First-principles data

With MACE-MPA-0 (machine-learned potential), we obtain for PdAu (Fd-3m) an atomic volume of 17 Å3/atom.